Simulation summary

Li$_2$Ag$_2$TiS$_4$ (lithium silver titanium sulfide) (I$\bar{4}$2m, tetragonal) was studied in r2SCAN, where its harmonic average of the effective mass of holes over crystal directions equals 0.800 mₑ.
Within HLE17, BaMg2S3 (P-3m1) is found to have a harmonic average of the effective mass of holes over crystal directions of 0.646 mₑ.